First-principles data

When ordered W0.25Mo0.75Se1.75Te0.25 (Pm) is calculated with r2SCAN+D3(BJ), the calculated largest energy gap near the Fermi level is 0.925 eV and the calculated energy gap between occupied and unoccupied states is 0.925 eV.
When neutral La on the Ir site (LaIr) in SrLaIr intermetallic (P3m1) (cell size N_atoms = 27) is calculated with HSE06, the average DOS within approximately ±0.4 eV of the Fermi level is 0.574 states/eV per atom.
We ran r2SCAN on neutral Zr on the vanadium site (Zr_V) in zirconium vanadium fluoride ZrVF6 (I4/mmm) (32-atom host supercell, chemical potentials taken from the elemental phases) (remark: doubtful) and found that its E_form is 1.02 eV.
When Ir substituting for Ag in Ag2CO3 (P21/m) (25% Ir) is calculated with HSE06 (remark: doubtful), the total spin magnetic moment of the cell is 0.400 μ_B and the highest spin moment of any atom is 0.292 μ_B.
We ran r2SCAN on Ba2Sb2O7 (Cmcm) and found that its average DOS within approximately ±0.4 eV of the Fermi level is 0.279 states/eV per atom.
We ran HSE06 on InLiP2O7 (P21) and found that its calculated largest energy gap near the Fermi level is 6.173 eV and its calculated energy gap between occupied and unoccupied states is 6.173 eV.
When Cd incorporated on the Ga sublattice (CdGa) in yttrium rhodium gallium germanide Y2Rh3GaGe4 (P-4m2) (1 out of 4) is calculated with r2SCAN+rVV10+SOC (remark: doubtful: it includes the strain energy of another functional's geometry), the energy of substitution is 0.46 eV.
When a neutral Ba interstitial in Ba4ZnAl (P4/mmm) (24-atom cell) is calculated with PBEsol, the average DOS within approximately ±0.4 eV of the Fermi level is 1.047 states/eV per atom.